Computed values

r2SCAN+rVV10 run on rhombohedral Ca5B3C3N3 in R3m finished: mass per unit volume = 2.47 g/cc, energy relative to the most stable decomposition products = 218 meV atom⁻¹, cohesive energy = 5.45 eV atom⁻¹, Fermi-level density of states = 0.34 per eV per atom
r2SCAN+rVV10 run on monoclinic CaGdAgS3 in C2/m finished: mass per unit volume = 5.04 g/cc, energy relative to the most stable decomposition products = 44 meV atom⁻¹, cohesive energy = 4.96 eV atom⁻¹
r2SCAN+U run on monoclinic Cs3CoNbO5 in P2_1/m finished: volume per atom = 25 Å³/atom
r2SCAN run on CrRuSbO6 in P42nm finished: computed E_gap = 0.6 eV
AFQMC on cohesion (with the RPA's size correction) run on α-LiGaO2 finished: cohesive energy from auxiliary-field quantum Monte Carlo = 4.77 eV atom⁻¹, proportion of the cohesion energy arising from correlation effects = 37 %
r2SCAN run on tetragonal TlYSe4 in P4/nbm finished: formation energy = -1.1 eV atom⁻¹
r2SCAN+rVV10 run on orthorhombic CoIrS3 in Pna2_1 finished: volume per atom = 15 Å³/atom
r2SCAN run on hexagonal U3W2Co9B4 in P6/mmm finished: net magnetization = 0.1 μB per atom
DD-r2SCANH with spin-orbit coupling run on BaPa2O6 in P-3m1 finished: computed E_gap = 5.3 eV
HSE06 run on orthorhombic CaLuCuSe3 in Cmcm finished: volume per atom = 23 Å³/atom
r2SCAN run on Fe5NiPt2 in P-4m2 finished: computed E_gap = 0.0 eV
HSE06 run on trigonal Rb3Ag(CN)2 in P-3m1 finished: computed minimum vertical gap between the valence and conduction bands = 3.10 eV